Simulation summary

Formula & Symmetry & Theory & Result \\
\hline
LaCu$_3$ & Pnma & DFT (r2SCAN) & 44 component of the elastic stiffness tensor in Voigt notation 15.3 GPa; 55 component of the elastic stiffness tensor in Voigt notation 21.8 GPa; 66 component of the elastic stiffness tensor in Voigt notation 33.2 GPa \\
SrPa$_2$S$_6$ & P-31m & r²SCAN+rVV10 & calculated band gap 2.10 eV \\
Rb$_7$Cu$_3$O$_8$ & P1 & DFT (r2SCAN) & average Rb Bader charge 0.82 e; average Cu Bader charge 1.15 e; average O Bader charge -1.15 e \\
KCuThSeS$_2$ & Cmcm & r²SCAN+rVV10 & energy above the hull (EAH) 5 meV per atom; cohesive energy 5.00 eV per atom; D$_{calc}$ 5.12 g/cm³; formation energy with SOC -1.626 eV per atom \\
SrAgSb & P6$_3$/mmc & r²SCAN+rVV10 & 11 component of the elastic stiffness tensor in Voigt notation 122 GPa; 12 component of the elastic stiffness tensor in Voigt notation 43.6 GPa; 13 component of the elastic stiffness tensor in Voigt notation 23.3 GPa; 33 component of the elastic stiffness tensor in Voigt notation 58.4 GPa; 44 component of the elastic stiffness tensor in Voigt notation 27.9 GPa \\
Ca$_2$(C$_2$O$_4$)Cl$_2$·2H$_2$O & C2/m & DFT (r2SCAN) & 44 component of the elastic stiffness tensor in Voigt notation 19.0 GPa; 55 component of the elastic stiffness tensor in Voigt notation 17.6 GPa; 66 component of the elastic stiffness tensor in Voigt notation 37.1 GPa; 15 component of the elastic stiffness tensor in Voigt notation 9.1 GPa; 25 component of the elastic stiffness tensor in Voigt notation 3.5 GPa; 35 component of the elastic stiffness tensor in Voigt notation -0.8 GPa \\
Y2ZrPt9 & P4/mmm & DFT (r2SCAN) & ρ × λ (worst axis) 17.5 ×10⁻¹⁶ Ω m² \\
CsNa3TiO4 & P-1 & DFT (r2SCAN) & mean Bader basin volume V$_{Bader}$ of Cs 32.8 Å^3; mean Bader basin volume V$_{Bader}$ of Na 9.1 Å^3; mean Bader basin volume V$_{Bader}$ of Ti 8.4 Å^3; mean Bader basin volume V$_{Bader}$ of O 20.0 Å^3 \\
B-divanadium pentoxide & C2/c & DFT (r2SCAN) & V 3d PDOS per atom integrated over occupied states 2.9; occupied V 3d band center relative to the valence band maximum -3.60 eV; O 2p PDOS per atom integrated over occupied states 4.7; occupied O 2p band center relative to the valence band maximum -2.75 eV \\
CoPtAsO$_6$ & P-31c & r²SCAN+U & modulus of rigidity 83.2 GPa; Young's modulus (Y) 213 GPa; Poisson's ratio (μ) 0.28; D$_{calc}$ 7.60 g/cm³; incompressibility K 149 GPa; universal anisotropy 0.57 \\
Th3P4-type La$_3$S$_4$ & - & DFT (r2SCAN) & average La Bader charge 1.80 e; average S Bader charge -1.35 e \\
NiGa$_4$Al & I4/mcm & DFT (r2SCAN) & Ni 3d PDOS per atom integrated over occupied states 8.8; occupied Ni 3d band centre relative to E$_F$ -2.72 eV; Ga 4s PDOS per atom integrated over occupied states 1.1; occupied Ga 4s band centre relative to E$_F$ -6.28 eV; Ga 4p PDOS per atom integrated over occupied states 2.1; occupied Ga 4p band centre relative to E$_F$ -4.25 eV \\